1. CsNaSe3 (Cmc2_1, No. 36), spin-restricted: r²SCAN+rVV10 K_0 19 GPa
2. BeTeO4 (I-4, No. 82): HSE formation energy from the elements -1.38 eV/atom
3. Cs3Cr3Bi7As2 (Cm): r²SCAN maximum local magnetic moment 3.28 μB, net magnetization 0.06 T, magnitude of the spin polarisation of the Fermi-level density of states 3 %, energy gain of the FM state over the most stable alternative spin configuration -235 meV per magnetic atom
4. NiFe2O4 (Pmma, No. 51): r²SCAN+U magnetic moment 0.00 μB/atom [experiment: NiFe2O4 (inverse spinel, Fd-3m): saturation moment per atom = 0.329 μB (0 K)]